Calculated properties

strontium disulfide (SrS2) (C2/c) | DFT (r2SCAN) | mean bond length between the Sr site and its 8 nearest neighbours: 3.065 angstrom